First-principles data

Crystal	Case	Functional	Remark	Average bond length around Te [Å]	Smallest first-neighbour distance around tellurium [Å]	Maximum nearest-neighbour distance of Te [Å]	Te off-center displacement [Å]	Total moment μ_tot per dopant [μB]	Mean bond distance between the atom to be replaced and its first neighbours in the perfect host crystal [Å]
AlN:Te (P63mc, [Te] = 3.0×10²¹ cm⁻³, 6.25% of N sites)	ordered neutral dopants, r2SCAN lattice parameters of the pristine host, site symmetry 3m	r²SCAN	not checked against measurements; the structure may be peculiar to so small a cell	2.373	2.352	2.434	0.15	1	1.891